Simulation summary

BaHfN$_2$ (space group P4/nmm) by PBEsol, with HSE06's band energies → share of electron resistivity from LA and TA phonon scattering (nearest 5%) 5 %, τ$_m$ (electrons) 14 fs, μ$_e$ (best axis, full e–ph matrix elements) 130 cm²/(V s), absolute value of the Seebeck coefficient S at n = 10¹⁸ cm⁻³ (n-type, same model) 420 μV K⁻¹, DOS effective mass m*$_d$ of electrons with HSE06 band energies 0.93 m₀, acoustic-phonon contribution to the hole resistivity, to the nearest 5% 5 %
ordered Sc$_{0.25}$Al$_{0.75}$N (space group Pmn2$_1$) by r2SCAN → magnetic moment per atom 0.00 Bohr magnetons per atom
ScHf$_3$N$_4$ (space group Pm-3m), compare: mixture by LDA against the same mixture relaxed again → E(compound) − E(competing-phase mixture) in DFT-LDA -6 meV per atom
Y5Zn2Sb (space group I4/mcm) by r2SCAN → crystallographic density D$_x$ 5.52 g/cm³, energy above the lowest-energy combination of other phases -9 meV per atom, E$_{coh}$ 3.84 eV/atom, Fermi-level density of states 0.62 per eV per atom
Sr$_{10}$Bi$_4$O$_3$ (space group I4/mmm) by r2SCAN+rVV10 → shear modulus G 22 GPa, elastic modulus (E) 55 GPa
TiS (titanium monosulfide) (space group P-6m2) by G₀W₀@r2SCAN → quasiparticle band narrowing at the Fermi energy (G₀W₀ on top of r²SCAN) -4 %, occupied bandwidth from G₀W₀ on top of r²SCAN 2.28 eV, G0W0 quasiparticle weight at the Fermi level (r2SCAN starting point) 0.656
BaIrO4 (space group P-1) by r2SCAN → bulk modulus B$_0$ 66 GPa
Mg$_2$ZnO$_3$ (space group Immm), temperature: 300, bands: hse06, carriers: electrons, doping: 19 by AMSET (r2SCAN's bands fitted to HSE06's, without spin-orbit coupling) → thermoelectric power from AMSET for 10¹⁹ electrons/cm³ at room temperature -126 μV K⁻¹, (S²σ)_max (n-type, T = 300 K, AMSET) 3.5 μW/(cm K²), (S²σ)_max along the best-performing axis (n-type, T = 300 K, AMSET) 3.6 μW/(cm K²), AMSET n-type PF_best/PF_worst at room temperature and the optimal doping for the best axis 1.0, peak n-type ZT at room temperature with an assumed lattice thermal conductivity 0.10